{"compound": "RbNi4As3", "space_group": "P4/mmm", "system": "wavelength: 633, thickness: 10", "method": "PBEsol", "minimum plasma energy over polarizations [eV]": 0.82, "principal plasma energy ratio ħω_p,mid/ħω_p,max": 1, "reflectance R at λ = 633 nm [%]": 62, "plasmonic quality factor −ε1/ε2 at 633 nm": 0.58, "CIE L*": 78, "a* value": 3}
{"compound": "Sr5Ge2Bi", "space_group": "I4/mcm", "system": "wavelength: 633, thickness: 10", "method": "PBEsol", "minimum plasma energy over polarizations [eV]": 1.75, "principal plasma energy ratio ħω_p,mid/ħω_p,max": 0.94, "reflectance R at λ = 633 nm [%]": 50, "plasmonic quality factor −ε1/ε2 at 633 nm": 0.00, "CIE L*": 75, "a* value": -2}
{"compound": "V5SiB2", "space_group": "I4/mcm", "system": "wavelength: 350, thickness: 10", "method": "PBEsol", "minimum plasma energy over polarizations [eV]": 2.85, "principal plasma energy ratio ħω_p,mid/ħω_p,max": 0.94, "reflectance R at λ = 350 nm [%]": 53, "plasmonic quality factor −ε1/ε2 at 350 nm": 0.03, "CIE L*": 77, "a* value": 1}
{"compound": "Y4S5", "space_group": "I4/m", "method": "r2SCAN+rVV10", "minimum plasma energy over polarizations [eV]": 3.60, "principal plasma energy ratio ħω_p,mid/ħω_p,max": 0.74, "α_sol (flat surface) [%]": 54, "visible light transmittance of a film 10 nm thick [%]": 89, "plasmonic quality factor −ε1/ε2 at 633 nm": 0.21, "reflectance R at λ = 633 nm [%]": 27}
{"compound": "Dy2Fe3Ni", "space_group": "R-3m", "system": "wavelength: 633, thickness: 10", "method": "r2SCAN", "minimum plasma energy over polarizations [eV]": 3.33, "principal plasma energy ratio ħω_p,mid/ħω_p,max": 1, "reflectance R at λ = 633 nm [%]": 60, "plasmonic quality factor −ε1/ε2 at 633 nm": 0.24, "CIE L*": 80, "a* value": 1}
{"compound": "Sc7Ga2Te2", "space_group": "C2/m", "system": "wavelength: 633, thickness: 10", "method": "PBEsol", "minimum plasma energy over polarizations [eV]": 1.03, "principal plasma energy ratio ħω_p,mid/ħω_p,max": 0.69, "reflectance R at λ = 633 nm [%]": 45, "plasmonic quality factor −ε1/ε2 at 633 nm": 0.00, "CIE L*": 71, "a* value": 2}
{"compound": "Ca4Nb25O40", "space_group": "P2/m", "method": "r2SCAN", "minimum plasma energy over polarizations [eV]": 1.29, "principal plasma energy ratio ħω_p,mid/ħω_p,max": 0.86, "α_sol (flat surface) [%]": 65, "visible light transmittance of a film 10 nm thick [%]": 38, "plasmonic quality factor −ε1/ε2 at 633 nm": 0.00, "reflectance R at λ = 633 nm [%]": 37}
{"compound": "YZr2N3", "space_group": "P-3m1", "method": "r2SCAN", "minimum plasma energy over polarizations [eV]": 5.39, "principal plasma energy ratio ħω_p,mid/ħω_p,max": 1, "α_sol (flat surface) [%]": 24, "visible light transmittance of a film 10 nm thick [%]": 80, "plasmonic quality factor −ε1/ε2 at 633 nm": 4.16, "reflectance R at λ = 633 nm [%]": 87}
{"compound": "NaB6", "space_group": "Pm-3m", "method": "r2SCAN", "minimum plasma energy over polarizations [eV]": 4.98, "principal plasma energy ratio ħω_p,mid/ħω_p,max": 1, "α_sol (flat surface) [%]": 34, "visible light transmittance of a film 10 nm thick [%]": 96, "plasmonic quality factor −ε1/ε2 at 800 nm": 6.43, "reflectance R at λ = 800 nm [%]": 90}
{"compound": "LiY3Te4", "space_group": "R-3m", "method": "r2SCAN+rVV10", "minimum plasma energy over polarizations [eV]": 1.51, "principal plasma energy ratio ħω_p,mid/ħω_p,max": 1, "α_sol (flat surface) [%]": 59, "visible light transmittance of a film 10 nm thick [%]": 75, "plasmonic quality factor −ε1/ε2 at 633 nm": 0.00, "reflectance R at λ = 633 nm [%]": 13}
{"compound": "Ba4Te2I3", "space_group": "P-3m1", "method": "r2SCAN", "minimum plasma energy over polarizations [eV]": 0.03, "principal plasma energy ratio ħω_p,mid/ħω_p,max": 1, "α_sol (flat surface) [%]": 75, "plasmonic quality factor −ε1/ε2 at 1550 nm": 0.04, "reflectance R at λ = 1550 nm [%]": 58, "difference in %R between polarizations (λ = 1550 nm) [points]": 18}
{"compound": "orthorhombic perovskite monostrontium ruthenate", "method": "r2SCAN", "minimum plasma energy over polarizations [eV]": 2.92, "principal plasma energy ratio ħω_p,mid/ħω_p,max": 0.95, "α_sol (flat surface) [%]": 68, "visible light transmittance of a film 10 nm thick [%]": 70, "plasmonic quality factor −ε1/ε2 at 633 nm": 0.00, "reflectance R at λ = 633 nm [%]": 21}
{"compound": "GaTa4Te4Se4", "space_group": "F-43m", "system": "wavelength: 633, thickness: 10", "method": "r2SCAN+rVV10", "minimum plasma energy over polarizations [eV]": 0.62, "principal plasma energy ratio ħω_p,mid/ħω_p,max": 1, "transparency bandwidth above the lowest plasmon energy [eV]": 0.00, "reflectance R at λ = 633 nm [%]": 33, "plasmonic quality factor −ε1/ε2 at 633 nm": 0.00, "CIE L*": 64}
{"compound": "Zr7N8", "space_group": "P-1", "method": "r2SCAN", "minimum plasma energy over polarizations [eV]": 3.67, "principal plasma energy ratio ħω_p,mid/ħω_p,max": 0.86, "α_sol (flat surface) [%]": 43, "visible light transmittance of a film 10 nm thick [%]": 73, "plasmonic quality factor −ε1/ε2 at 633 nm": 1.22, "reflectance R at λ = 633 nm [%]": 63}
{"compound": "CaRhBi2", "space_group": "P4/nmm", "system": "wavelength: 633, thickness: 10", "method": "PBEsol", "minimum plasma energy over polarizations [eV]": 1.98, "principal plasma energy ratio ħω_p,mid/ħω_p,max": 1, "reflectance R at λ = 633 nm [%]": 69, "plasmonic quality factor −ε1/ε2 at 633 nm": 0.89, "CIE L*": 83, "a* value": 2}
{"compound": "ZrCuSn2", "space_group": "P4/nmm", "system": "wavelength: 633, thickness: 10", "method": "r2SCAN", "minimum plasma energy over polarizations [eV]": 3.57, "principal plasma energy ratio ħω_p,mid/ħω_p,max": 1, "reflectance R at λ = 633 nm [%]": 54, "plasmonic quality factor −ε1/ε2 at 633 nm": 0.00, "CIE L*": 78, "a* value": 1}
{"compound": "K2Ag2In", "space_group": "Immm", "method": "r2SCAN", "minimum plasma energy over polarizations [eV]": 1.77, "principal plasma energy ratio ħω_p,mid/ħω_p,max": 0.69, "α_sol (flat surface) [%]": 36, "visible light transmittance of a film 10 nm thick [%]": 52, "plasmonic quality factor −ε1/ε2 at 633 nm": 0.69, "reflectance R at λ = 633 nm [%]": 56}
{"compound": "Sr4LaTe5", "space_group": "I4/mmm", "method": "r2SCAN+rVV10", "minimum plasma energy over polarizations [eV]": 0.70, "principal plasma energy ratio ħω_p,mid/ħω_p,max": 1, "α_sol (flat surface) [%]": 78, "visible light transmittance of a film 200 nm thick [%]": 45, "plasmonic quality factor −ε1/ε2 at 555 nm": 0.00, "reflectance R at λ = 555 nm [%]": 17}
{"compound": "TiTa3C4", "space_group": "Pm-3m", "system": "wavelength: 1240, thickness: 10", "method": "r2SCAN", "minimum plasma energy over polarizations [eV]": 7.29, "principal plasma energy ratio ħω_p,mid/ħω_p,max": 1, "reflectance R at λ = 1240 nm [%]": 91, "plasmonic quality factor −ε1/ε2 at 1240 nm": 2.98, "CIE L*": 69, "a* value": 9}
{"compound": "Sc3Se2S", "space_group": "Immm", "method": "r2SCAN", "minimum plasma energy over polarizations [eV]": 2.38, "principal plasma energy ratio ħω_p,mid/ħω_p,max": 0.78, "α_sol (flat surface) [%]": 42, "visible light transmittance of a film 10 nm thick [%]": 67, "plasmonic quality factor −ε1/ε2 at 633 nm": 0.96, "reflectance R at λ = 633 nm [%]": 64}
{"compound": "Y2ScTe4", "space_group": "C2/m", "method": "r2SCAN", "minimum plasma energy over polarizations [eV]": 2.38, "principal plasma energy ratio ħω_p,mid/ħω_p,max": 0.87, "α_sol (flat surface) [%]": 70, "visible light transmittance of a film 200 nm thick [%]": 3, "plasmonic quality factor −ε1/ε2 at 555 nm": 0.00, "reflectance R at λ = 555 nm [%]": 30}
{"compound": "Pd2InAl", "space_group": "Fm-3m", "method": "r2SCAN", "minimum plasma energy over polarizations [eV]": 8.24, "principal plasma energy ratio ħω_p,mid/ħω_p,max": 1, "α_sol (flat surface) [%]": 27, "visible light transmittance of a film 200 nm thick [%]": 0.00, "plasmonic quality factor −ε1/ε2 at 555 nm": 0.00, "reflectance R at λ = 555 nm [%]": 24}
{"compound": "CrB-type ScSi", "space_group": "Cmcm", "system": "wavelength: 250, thickness: 10", "method": "PBEsol", "minimum plasma energy over polarizations [eV]": 2.37, "principal plasma energy ratio ħω_p,mid/ħω_p,max": 0.51, "reflectance R at λ = 250 nm [%]": 46, "plasmonic quality factor −ε1/ε2 at 250 nm": 0.00, "CIE L*": 73, "a* value": -2}
{"compound": "Ti3Si", "space_group": "P42/n", "system": "wavelength: 633, thickness: 10", "method": "PBEsol", "minimum plasma energy over polarizations [eV]": 1.20, "principal plasma energy ratio ħω_p,mid/ħω_p,max": 0.63, "reflectance R at λ = 633 nm [%]": 53, "plasmonic quality factor −ε1/ε2 at 633 nm": 0.00, "CIE L*": 77, "a* value": 1}
{"compound": "Y2MgS3", "space_group": "P-3m1", "method": "r2SCAN", "minimum plasma energy over polarizations [eV]": 1.10, "principal plasma energy ratio ħω_p,mid/ħω_p,max": 1, "α_sol (flat surface) [%]": 47, "visible light transmittance of a film 10 nm thick [%]": 39, "plasmonic quality factor −ε1/ε2 at 633 nm": 0.00, "reflectance R at λ = 633 nm [%]": 45}
{"compound": "HfTaPt6", "space_group": "P6_3/mmc", "system": "wavelength: 555, thickness: 200", "method": "PBEsol", "minimum plasma energy over polarizations [eV]": 2.05, "principal plasma energy ratio ħω_p,mid/ħω_p,max": 1, "reflectance R at λ = 555 nm [%]": 52, "plasmonic quality factor −ε1/ε2 at 555 nm": 0.00, "CIE L*": 77.5, "a* value": 1}
{"compound": "In2As2Te5", "space_group": "P-3m1", "method": "r2SCAN", "minimum plasma energy over polarizations [eV]": 1.63, "principal plasma energy ratio ħω_p,mid/ħω_p,max": 1, "average interband ε2 from 800 to 2500 nm": 39.1}
{"compound": "ZrMoN", "space_group": "P4/nmm", "system": "wavelength: 555, thickness: 200", "method": "PBEsol", "minimum plasma energy over polarizations [eV]": 5.12, "principal plasma energy ratio ħω_p,mid/ħω_p,max": 1, "reflectance R at λ = 555 nm [%]": 42, "plasmonic quality factor −ε1/ε2 at 555 nm": 0.00, "CIE L*": 72.4, "a* value": 1}
{"compound": "D022 hafnium trialuminide", "space_group": "I4/mmm", "system": "wavelength: 633, thickness: 10", "method": "r2SCAN", "minimum plasma energy over polarizations [eV]": 4.74, "principal plasma energy ratio ħω_p,mid/ħω_p,max": 1, "reflectance R at λ = 633 nm [%]": 48, "plasmonic quality factor −ε1/ε2 at 633 nm": 0.00, "CIE L*": 78, "a* value": -3}
{"compound": "BaScO3", "space_group": "Pm-3m", "method": "r2SCAN", "minimum plasma energy over polarizations [eV]": 2.52, "principal plasma energy ratio ħω_p,mid/ħω_p,max": 1, "α_sol (flat surface) [%]": 69, "visible light transmittance of a film 10 nm thick [%]": 92, "plasmonic quality factor −ε1/ε2 at 633 nm": 0.00, "reflectance R at λ = 633 nm [%]": 11}
{"compound": "Sc3Se4", "space_group": "C2/m", "method": "r2SCAN+rVV10", "minimum plasma energy over polarizations [eV]": 2.34, "principal plasma energy ratio ħω_p,mid/ħω_p,max": 0.96, "α_sol (flat surface) [%]": 68, "visible light transmittance of a film 10 nm thick [%]": 60, "plasmonic quality factor −ε1/ε2 at 633 nm": 0.00, "reflectance R at λ = 633 nm [%]": 23}
{"compound": "Ir5Sn7", "space_group": "P-4n2", "system": "wavelength: 633, thickness: 10", "method": "r2SCAN", "minimum plasma energy over polarizations [eV]": 1.48, "principal plasma energy ratio ħω_p,mid/ħω_p,max": 1, "reflectance R at λ = 633 nm [%]": 48, "plasmonic quality factor −ε1/ε2 at 633 nm": 0.00, "CIE L*": 75, "a* value": 1}